DFT results

Lithium substituting for vanadium in hexagonal vanadium diboride (1 of 8 replaced) was studied in BEEF-vdW (remark: doubtful: it includes the strain energy of another functional's geometry), where its substitution energy equals 1.24 eV.
Within optB86b-vdW, a sheet of GeTe (P3m1) (2 layers) (remark: doubtful) is found to have an ionization potential of 5.08 eV.
Within r2SCAN meta-GGA, the BeHg3Te4(100) surface (I-42m) (6.3 Å thick) is found to have a calculated smallest direct gap of 1.266 eV.
Within r2SCAN meta-GGA, the La3Pd(100) surface (Pnma) (3.6 Å thick) is found to have a density of states within about 0.2 eV of the Fermi level of 2.103 states/eV per atom.
Within r2SCAN meta-GGA, indium substituting for zinc in MgZnGa (P-6m2) (1 of 12 replaced) is found to have a lattice constant a of 4.353 Å, a lattice constant c of 3.234 Å and a change in volume per atom of 1.597 %.
Within HSE03, the RbTiSe2(001) surface (C2/c) (8.3 Å thick) is found to have a net moment of 0.25 μB per atom.
Within r2SCAN meta-GGA, a neutral molybdenum antisite on the hafnium site (8-fold site) in Hf4MoPd3 (P4/mmm) (simulation box of 32 atoms) is found to have a density of states within about 0.4 eV of the Fermi level of 0.796 states/eV per atom.
Within DFT (PBEsol), HfTe2Cl2 (C2/m) is found to have an energy of formation of -1.13 eV per atom.
Within DFT (PBEsol), the (010) surface of Ga2SeTe2 (Cc) (10.5 Å film) is found to have a surface energy of 0.44 J/m².
I substituting for S (site 2 of 3) in AgCu2PS4 (Pmn21) (1 in 16) was studied in r²SCAN+D3(BJ), where its net spin moment of the cell equals 1 μB and its largest spin moment on one atom equals 0.218 μB.
A neutral antimony antisite on the indium site in Ni6In2SnSb (P-6m2) (simulation box of 30 atoms) was studied in vdW-DF2, where its density of states within about 0.4 eV of the Fermi level equals 0.727 states/eV per atom.
Within HSE06 hybrid DFT, the Ta2WCu(110) surface (P4/mmm) (4.6 Å thick) is found to have a density of states within about 0.2 eV of the Fermi level of 0.716 states/eV per atom.
Beryllium substituting for cadmium in cubic cadmium(II) selenide (F-43m) (1 of 16 replaced) was studied in HSE06 hybrid DFT, where its lattice constant a equals 6.076 Å, its mean distance from the doped site to its 4 nearest neighbours equals 2.293 Å and its change in volume per atom equals -3.260 %.
Cadmium substituting for magnesium in Mg2LaPd (Cmcm) (1 of 12 replaced) was studied in r2SCAN meta-GGA, where its density of states within about 0.4 eV of the Fermi level equals 0.534 states/eV per atom.
The (100) surface of CaPtCuGa2 (P4/nmm) (4.3 Å film) was studied in DFT (PBEsol), where its surface energy equals 1.11 J/m².
A neutral titanium monovacancy (next to 5 C and 1 N) in TiNbCN (P4mm) (simulation box of 32 atoms) was studied in r2SCAN meta-GGA, where its mean outward shift of the defect site's first shell of neighbours equals 0.051 Å and its largest shift of a host atom equals 0.114 Å.